Computed values

compound; case; functional; remark; result
rock salt GaN with compensating vacancies on 4.17% of the cation sites and compensating vacancies on 4.17% of the N sites; stress-free, Ga46N46 cell; r2SCAN+rVV10; -; volume per cation 19.04 Å³
amorphous In-Ga-Zn oxide (In:Ga:Zn = 1:1:2); "O atom (bonded to 1 Ga and 2 Zn; 3.40 Å from the defect) at an O vacancy (charge 0; the missing O was bonded to 2 In and 1 Ga; nearest metals In at 2.0 Å, In at 2.4 Å, Ga at 2.6 Å, Zn at 3.1 Å and In at 3.8 Å)"; r²SCAN; "not checked against measurements; a learned potential made the glass; with the core hole its sign may differ"; "O 1s BE shift (initial state only) vs. mean O BE of the defect-free film -0.12 eV; O 1s binding energy shift in the initial-state approximation, relative to the same atom without the defect 0.16 eV"
α-cristobalite SiO2(101) with 4.9 single silanols per nm²; "Mg atom (in C16H36MgN4; bonded to 2 N, and to 2 O of the surface) of reacted bis(N,N'-diisopropylacetamidinato)magnesium (turned into C16H36MgN4 (with H2 from the slab, on O)), coverage 0.61 per nm²"; r2SCAN ΔSCF on r2SCAN+rVV10 geometries; "its lab check passed, but had no case like this; its calibration, in a metal, may not carry over; other products may be lower"; magnesium 2p3/2 ionisation energy referred to the adsorbate-free surface's vacuum level after calibration against a single measured line 55.72 eV
gas-phase reaction WEt5 → WHEt4 + C2H4; -; transition-state theory on PBE0-D3(BJ); "not checked against measurements; the saddle lies below the separated products"; "log10(k∞/s⁻¹) at 200 °C 1.6; log10(k∞/s⁻¹) at 300 °C 3.6; log10(k∞/s⁻¹) at 400 °C 5.0"